Task: estimate the r2SCAN+rVV10 result for γ-Ni$_2$SiO$_4$ (+3% (001) biaxial strain).
Answer: net magnetic moment μ 0.57 μB/atom